* monoclinic Sr₂FeTaO₆ (P2₁/c, #14), (112)-oriented surface: r2SCAN meta-GGA surface energy 1.3 J/m²
* tetragonal CuGa₂AsTe₂ (I4̄m2, #119), (101)-oriented surface: r2SCAN meta-GGA (remark: may be polar) surface energy 0.5 J/m²
* orthorhombic Cs₂PbO₃ (Cmcm, #63), (100)-oriented surface: r2SCAN meta-GGA surface energy 0.3 J/m²
* orthorhombic GeTe (germanium(II) telluride) (Pnma, #62), (001)-oriented surface: r2SCAN+rVV10 surface energy 0.3 J/m²